With HSE06, we obtain for La3In2 (space group Immm) (-1.2% equibiaxial strain in (010)) a calculated band gap of 0.00 eV.
With HSE06, we obtain for HfSH2 (space group R3m) (keeping the HfSeH2 lattice) a calculated band gap of 1.18 eV.
With PBEsol, we obtain for TiNb2Mo3 (space group Cmm2) a calculated band gap of 0.00 eV.
With r2SCAN, we obtain for AlGa2As2Sb (space group P3m1) (remark: doubtful: the gap is so narrow that the bands may be crossed or inverted) a calculated band gap of 0.08 eV.